Computed values

- hexagonal gallium nitride, Al at the Ga position neighboring Mg at the Ga position, charge 0, spin 1/2, about C1 symmetry, nucleus: Ga with 4 N at 1.91 to 1.96 Å, 1.91 Å from the atom with the most spin, the higher in isotropic coupling's size of 2 such: r²SCAN on HSE06 geometries (remark: may not be the lowest state of this charge; not fully relaxed; the cell is far too small for this state; the isotropic part lacks core polarization; in a test radical the isotropic part was over 25% off the all-electron value) Fermi contact term for ⁶⁹Ga -27.0 MHz, b(⁶⁹Ga) (axial hf term, A∥ = a + 2b) 0.70 MHz